Simulation summary

| Formula | Symmetry | System | Method | Remark | Total spin magnetic moment of the cell [μ_B] | Maximum local spin moment [μ_B] |
|---|---|---|---|---|---|---|
| KNbO₃ (potassium metaniobate) | Amm2 | Nb(K)⁰, supercell of 30 atoms | r2SCAN+rVV10 | doubtful: this method may have relaxed the cell to another structure than the given one | 2 | 0.982 |
| epsilon-indium(II) selenide | - | Sn(Se) (site 1 of 2), 1 of 16 replaced | vdW-DF-C09 | doubtful: the moment doesn't fit the electron count, so bands are partly filled on this k-mesh | 1.705 | 0.602 |
| wurtzstannite copper cadmium germanium sulfide | - | Br(S) (site 2 of 3), 1 of 16 replaced | DFT-r2SCAN | - | 1 | 0.205 |
| CsVCl₆ | F4̄3m | S(Cl), 1 of 24 replaced | DFT-PBEsol | - | 1 | 0.242 |